## the reaction TiCpCl3* → TiCpCl2* + Cl* on Si-terminated TiSi(210) (axes b < c < a)
harmonic transition-state theory on rev-vdW-DF2 results
remark: this method missed its lab check on barriers
base-10 logarithm of the forward reaction rate constant in s⁻¹ at 200 °C: 11.4
base-10 logarithm of the forward reaction rate constant in s⁻¹ at 300 °C: 11.6
base-10 logarithm of the forward reaction rate constant in s⁻¹ at 400 °C: 11.8
log10(k_rev/s⁻¹) at 300 °C, per site at unit coverages: 6.8
log10 of the reactive uptake coefficient per gas-surface collision at T = 300 °C: 0.0

## CH3OH(a) → CH3O(a) + H(a) on the Ru(10-11) facet
harmonic transition-state theory on r2SCAN+rVV10//rev-vdW-DF2 results
remark: the same calculation in rev-vdW-DF2 missed its lab check on barriers
base-10 logarithm of the forward reaction rate constant in s⁻¹ at 200 °C: 8.8
base-10 logarithm of the forward reaction rate constant in s⁻¹ at 300 °C: 9.4
base-10 logarithm of the forward reaction rate constant in s⁻¹ at 400 °C: 9.9
log10(k_rev/s⁻¹) at 300 °C, per site at unit coverages: -0.2
log10 of the reactive uptake coefficient per gas-surface collision at T = 300 °C: 0.0

## reaction NH3* + I* → NH2* + HI* on Ni-terminated δ-Ni2Si(100) (axes b < a < c)
harmonic transition-state theory on RPBE//rev-vdW-DF2 results
log10 of the forward rate constant in site⁻¹ s⁻¹ at 200 °C and unit coverages: -8.3
log10 of the forward rate constant in site⁻¹ s⁻¹ at 300 °C and unit coverages: -4.8
log10 of the forward rate constant in site⁻¹ s⁻¹ at 400 °C and unit coverages: -2.3
log10(k_rev/s⁻¹) at 300 °C, per site at unit coverages: 9.2

## SiH3OCH(CH2N(CH3)2)(CH3)* → dmap* + SiH3* on Ni(111), dmap: 1-dimethylamino-2-propoxide
harmonic transition-state theory on rev-vdW-DF2 results
remark: this method missed its lab check on barriers; the path may rise further; it probably has a faster way to split; only an estimate, as no saddle converged; further bonds break past the saddle
base-10 logarithm of the forward reaction rate constant in s⁻¹ at 200 °C: 9.6
base-10 logarithm of the forward reaction rate constant in s⁻¹ at 300 °C: 10.1
base-10 logarithm of the forward reaction rate constant in s⁻¹ at 400 °C: 10.4
log10(k_rev/s⁻¹) at 300 °C, per site at unit coverages: -1.6
log10 of the reactive uptake coefficient per gas-surface collision at T = 300 °C: -0.2

## Co(CO)(NO)* dissociation into Co(NO)* and CO* on Co(0001)
harmonic transition-state theory on RPBE//rev-vdW-DF2 results
remark: a ligand is bound by another atom than usual
base-10 logarithm of the forward reaction rate constant in s⁻¹ at 200 °C: 11.4
base-10 logarithm of the forward reaction rate constant in s⁻¹ at 300 °C: 11.7
base-10 logarithm of the forward reaction rate constant in s⁻¹ at 400 °C: 12.0
log10(k_rev/s⁻¹) at 300 °C, per site at unit coverages: 11.3

## the reaction SiHF3* → SiF3* + H* on Ni/Si-terminated NiSi(010) (axes b < a < c)
harmonic transition-state theory on rev-vdW-DF2 results
remark: this method missed its lab check on barriers
base-10 logarithm of the forward reaction rate constant in s⁻¹ at 200 °C: 13.0
base-10 logarithm of the forward reaction rate constant in s⁻¹ at 300 °C: 13.1
base-10 logarithm of the forward reaction rate constant in s⁻¹ at 400 °C: 13.1
log10(k_rev/s⁻¹) at 300 °C, per site at unit coverages: 7.2
log10 of the reactive uptake coefficient per gas-surface collision at T = 300 °C: -0.1

## N(CH3)2 transfer from adsorbed Al(N(CH3)2) to the Al-terminated Al3Ti(110) surface leaving an adsorbed Al atom
harmonic transition-state theory on rev-vdW-DF2 results
remark: this method missed its lab check on barriers
base-10 logarithm of the forward reaction rate constant in s⁻¹ at 200 °C: 6.7
base-10 logarithm of the forward reaction rate constant in s⁻¹ at 300 °C: 7.9
base-10 logarithm of the forward reaction rate constant in s⁻¹ at 400 °C: 8.8
log10(k_rev/s⁻¹) at 300 °C, per site at unit coverages: 6.4

## reaction C6H6* → cyclo[CCHCHCHCHCH]* + H* on Si-terminated tetragonal MoSi2(112)
harmonic transition-state theory on r2SCAN+rVV10//rev-vdW-DF2 results
remark: the same calculation in rev-vdW-DF2 missed its lab check on barriers
base-10 logarithm of the forward reaction rate constant in s⁻¹ at 200 °C: 1.5
base-10 logarithm of the forward reaction rate constant in s⁻¹ at 300 °C: 3.8
base-10 logarithm of the forward reaction rate constant in s⁻¹ at 400 °C: 5.4
log10(k_rev/s⁻¹) at 300 °C, per site at unit coverages: -1.9
log10 of the reactive uptake coefficient per gas-surface collision at T = 300 °C: -5.4

## dissociation of adsorbed Mo(CH3NCH2) into Mo* and CH3NCH2* on Mo(111)
harmonic transition-state theory on RPBE//rev-vdW-DF2 results
base-10 logarithm of the forward reaction rate constant in s⁻¹ at 200 °C: 7.5
base-10 logarithm of the forward reaction rate constant in s⁻¹ at 300 °C: 8.5
base-10 logarithm of the forward reaction rate constant in s⁻¹ at 400 °C: 9.2
log10(k_rev/s⁻¹) at 300 °C, per site at unit coverages: 8.5

## Ta(CO)3* → Ta(CO)2* + CO* on Al-terminated Al3Ta(110)
harmonic transition-state theory on optB88-vdW//rev-vdW-DF2 results
remark: the same calculation in rev-vdW-DF2 missed its lab check on barriers
base-10 logarithm of the forward reaction rate constant in s⁻¹ at 200 °C: -3.2
base-10 logarithm of the forward reaction rate constant in s⁻¹ at 300 °C: -0.4
base-10 logarithm of the forward reaction rate constant in s⁻¹ at 400 °C: 1.5
log10(k_rev/s⁻¹) at 300 °C, per site at unit coverages: 6.9

## the reaction Rh(CH2CHCHCH2)(Cp)* → Rh(cyclo[CCHCHCHCH])(CH2CHCHCH2)* + H* on Rh(211)
harmonic transition-state theory on rev-vdW-DF2 results
remark: this method missed its lab check on barriers
base-10 logarithm of the forward reaction rate constant in s⁻¹ at 200 °C: 8.5
base-10 logarithm of the forward reaction rate constant in s⁻¹ at 300 °C: 9.2
base-10 logarithm of the forward reaction rate constant in s⁻¹ at 400 °C: 9.8
log10(k_rev/s⁻¹) at 300 °C, per site at unit coverages: 0.0
log10 of the reactive uptake coefficient per gas-surface collision at T = 300 °C: 0.0

## reaction SiCl2N(C(CH3)(NCH3))(CH3)* → Me-amd* + SiCl2* on Sc/Si-terminated ScSi(010) (axes c < a < b), Me-amd: N,N'-dimethylacetamidinate
harmonic transition-state theory on rev-vdW-DF2 results
remark: this method missed its lab check on barriers; the program warned about an electronic state; further bonds break past the saddle
base-10 logarithm of the forward reaction rate constant in s⁻¹ at 200 °C: 10.9
base-10 logarithm of the forward reaction rate constant in s⁻¹ at 300 °C: 11.2
base-10 logarithm of the forward reaction rate constant in s⁻¹ at 400 °C: 11.5
log10(k_rev/s⁻¹) at 300 °C, per site at unit coverages: 1.4

## CH3C(CH)CH2* dissociation into CH3CCH* and CH2* on Cu(111)
harmonic transition-state theory on rev-vdW-DF2 results
remark: this method missed its lab check on barriers
base-10 logarithm of the forward reaction rate constant in s⁻¹ at 200 °C: -2.4
base-10 logarithm of the forward reaction rate constant in s⁻¹ at 300 °C: 0.4
base-10 logarithm of the forward reaction rate constant in s⁻¹ at 400 °C: 2.3
log10(k_rev/s⁻¹) at 300 °C, per site at unit coverages: 7.8

## dissociation step *Ti(NH2)(HF)F → *Ti(NH2)F + *HF on the (100) facet of TiN terminated by both N and Ti
harmonic transition-state theory on RPBE//rev-vdW-DF2 results
remark: freeing the products takes more than this barrier; a reactant or product has no intact minimum
base-10 logarithm of the forward reaction rate constant in s⁻¹ at 200 °C: 12.2
base-10 logarithm of the forward reaction rate constant in s⁻¹ at 300 °C: 12.3
base-10 logarithm of the forward reaction rate constant in s⁻¹ at 400 °C: 12.4

## Hf(HI)N* formation from Hf(NH)I* on Hf/N-terminated HfN(100)
harmonic transition-state theory on optB88-vdW//rev-vdW-DF2 results
remark: the same calculation in rev-vdW-DF2 missed its lab check on barriers; the program warned about an electronic state
base-10 logarithm of the forward reaction rate constant in s⁻¹ at 200 °C: -21.1
base-10 logarithm of the forward reaction rate constant in s⁻¹ at 300 °C: -15.0
base-10 logarithm of the forward reaction rate constant in s⁻¹ at 400 °C: -10.7
log10(k_−1/s⁻¹), reverse step, T = 300 °C: 10.5

## the reaction Ir(chd)* → Ir* + chd* on Ir(111), chd: 1,3-cyclohexadiene
harmonic transition-state theory on RPBE//rev-vdW-DF2 results
remark: DFT didn't follow the whole path
base-10 logarithm of the forward reaction rate constant in s⁻¹ at 200 °C: -8.0
base-10 logarithm of the forward reaction rate constant in s⁻¹ at 300 °C: -4.7
base-10 logarithm of the forward reaction rate constant in s⁻¹ at 400 °C: -2.4
log10(k_rev/s⁻¹) at 300 °C, per site at unit coverages: 7.9